First-principles data

With r2SCAN+rVV10, we obtain for InAlN2 (space group #33) a shear modulus μ of 89 GPa and an E of 228 GPa. With DFT-r2SCAN, we obtain for Sr7Pb3N2 (space group #53) a shear modulus μ of 27 GPa and an E of 65 GPa. With DFT-r2SCAN, we obtain for FeCo3Al2 (space group #123) a shear modulus μ of 125 GPa and an E of 307 GPa. Calculations on Mn5Ga6 (space group C2/m) with DFT-r2SCAN yield a shear modulus μ of 48 GPa and an E of 121 GPa. With DFT-r2SCAN, we obtain for LuOs2Si2 (space group #139) a shear modulus μ of 87 GPa and an E of 226 GPa. With r2SCAN+rVV10, we obtain for Cu3HgTe2 (space group C2/m) a shear modulus μ of 13 GPa and an E of 33 GPa. Calculations on SrPtIn2 (space group #63) with DFT-r2SCAN yield a shear modulus μ of 30 GPa and an E of 77 GPa. With r2SCAN+D4, we obtain for aluminum arsenite (space group #148) a shear modulus μ of 37 GPa and an E of 90 GPa. Calculations on La4Pt3Zn (space group Pmm2) with DFT-r2SCAN yield a shear modulus μ of 16 GPa and an E of 45 GPa. Calculations on TiVGaN (space group #186) with DFT-r2SCAN yield a shear modulus μ of 124 GPa and an E of 298 GPa. With DFT-r2SCAN, we obtain for SrAl2Si2 (space group #164) a shear modulus μ of 45 GPa and an E of 109 GPa. Calculations on LiBa3Ti5Ta3O21 (space group #36) with DFT (LDA) yield a shear modulus μ of 84 GPa and an E of 216 GPa. With r2SCAN+rVV10, we obtain for Cs6PbSe4 (space group #186) a shear modulus μ of 5 GPa and an E of 14 GPa. With DFT-PBEsol, we obtain for Dy5Mg2 (space group I4/mmm) a shear modulus μ of 26 GPa and an E of 64 GPa. With DFT-r2SCAN, we obtain for NaLiHfO3 (space group C2/c) a shear modulus μ of 71 GPa and an E of 175 GPa. With DFT-r2SCAN, we obtain for BaMg5Au2 (space group #71) a shear modulus μ of 20 GPa and an E of 52 GPa.